DFT results

Within r2SCAN+U, FeHfTaO₆ [P4₂nm] is found to have a main component V<sub>zz</sub> of the EFG tensor at Fe of -1.60 ×10²¹ V/m², an electric field gradient asymmetry η at the iron nucleus of 0.63, a main component V<sub>zz</sub> of the EFG tensor at Hf of 15.7 ×10²¹ V/m², an electric field gradient asymmetry η at the hafnium nucleus of 0.35, a Hf quadrupolar coupling magnitude of 1283 MHz and a highest ν<sub>NQR</sub>(Hf) of 271 MHz. Within r²SCAN, Cs3KAu2O [Immm] is found to have a main component V<sub>zz</sub> of the EFG tensor at K of -8.54 ×10²¹ V/m², an electric field gradient asymmetry η at the potassium nucleus of 0.12, a K quadrupolar coupling magnitude of 12.5 MHz, a highest ν<sub>NQR</sub>(K) of 6.24 MHz, a main component V<sub>zz</sub> of the EFG tensor at O of -2.16 ×10²¹ V/m² and an electric field gradient asymmetry η at the oxygen nucleus of 0.57. Nb3Mo4 [R-3] was studied in r²SCAN, where its main component V<sub>zz</sub> of the EFG tensor at Nb equals 0.51 ×10²¹ V/m², its electric field gradient asymmetry η at the niobium nucleus equals 0.55, its Nb quadrupolar coupling magnitude equals 3.91 MHz and its highest ν<sub>NQR</sub>(Nb) equals 0.635 MHz. Within r²SCAN, trigonal Ti<sub>10</sub>GaSb<sub>6</sub> [P-31m] is found to have a main component V<sub>zz</sub> of the EFG tensor at Ga of -3.64 ×10²¹ V/m², an electric field gradient asymmetry η at the gallium nucleus of 0.00, a Ga quadrupolar coupling magnitude of 15.1 MHz, a highest ν<sub>NQR</sub>(Ga) of 7.53 MHz, a main component V<sub>zz</sub> of the EFG tensor at Sb of 9.34 ×10²¹ V/m² and an electric field gradient asymmetry η at the antimony nucleus of 0.75.